{"formula": "amorphous SiO2 with 4.1 OH per nm²", "case": "MoCl5 adsorbed on a full inhibitor layer of benzotriazole (bound by benzotriazole + OH* → C6H4N3* + H2O; 2.1 per nm²), 1.45 nm² cell, gas at 10 Pa", "xc": "transition-state theory on optB88-vdW//r2SCAN+rVV10", "remark": "not checked against measurements; one patch of a glass that a learned potential made; the slab has a lower form; with estimated vibrations", "log10 of the fractional coverage of physisorbed or chemisorbed intact molecules in equilibrium with the gas at 400 °C, not counting reactions": -5.7}
{"formula": "clean Ru(0001)", "case": "tetrakis(dimethylamido)hafnium adsorbed on a full inhibitor layer of 2,2,6,6-tetramethyl-3,5-heptanedione (enol) (bound by Hthd → C11H19O2* + ½ H2; 1.9 per nm²), surface cell area 1.57 nm², p = 10 Pa", "xc": "transition-state theory on rev-vdW-DF2//r2SCAN+rVV10", "remark": "not checked against measurements; with estimated vibrations", "log10 of the fractional coverage of physisorbed or chemisorbed intact molecules in equilibrium with the gas at 250 °C, not counting reactions": -10.7}
{"formula": "β-Si3N4(0001) surface terminated with 6.0 OH nm⁻² and 6.0 NH nm⁻²", "case": "H2 adsorbed on a full inhibitor layer of bis(dimethylamino)dimethylsilane (bound by SiMe2(NMe2)2 + H* → SiC4H12N* + C2H7N; 2.0 per nm²), surface cell area 1.50 nm², p = 10 Pa", "xc": "transition-state theory on r2SCAN+rVV10", "remark": "this method missed its lab check on layers' densities and losses; the slab has a lower form", "log10 of the fractional coverage of physisorbed or chemisorbed intact molecules in equilibrium with the gas at 250 °C, not counting reactions": -6.3}
{"formula": "clean W(110)", "case": "HfCl4 adsorbed on a full inhibitor layer of butanoic acid (bound by nPrCOOH → C4H7O* + O* + ½ H2; 4.0 per nm²), less one molecule per cell,, surface cell area 1.48 nm², p = 10 Pa", "xc": "transition-state theory on optB88-vdW//r2SCAN+rVV10", "remark": "not checked against measurements; with estimated vibrations", "log10 of the fractional coverage of physisorbed or chemisorbed intact molecules in equilibrium with the gas at 250 °C, not counting reactions": 0.0}
{"formula": "Cl-terminated monoclinic HfO2(-111) (2.3 terminal and 6.9 bridging Cl nm⁻²)", "case": "HfCl4 adsorbed, surface cell area 1.31 nm², p = 10 Pa", "xc": "transition-state theory on r2SCAN+rVV10", "remark": "not checked against measurements; includes the strain of a crowded layer", "log10 of the fractional coverage of physisorbed or chemisorbed intact molecules in equilibrium with the gas at 250 °C, not counting reactions": -8.0}
{"formula": "clean TiN(100)", "case": "1,2-ethanedithiol adsorbed, surface cell area 1.16 nm², p = 10 Pa", "xc": "transition-state theory on r2SCAN+rVV10", "remark": "not checked against measurements; its electronic state is in doubt", "log10 of the fractional coverage of physisorbed or chemisorbed intact molecules in equilibrium with the gas at 250 °C, not counting reactions": -2.2}